Computed values

* Sr2MgSb2 in Cmc21: HSE calculated E_g (direct) 1.665 eV
* AgPb2Br5 in C2/c: PBEsol0+SOC calculated E_g (direct) 3.108 eV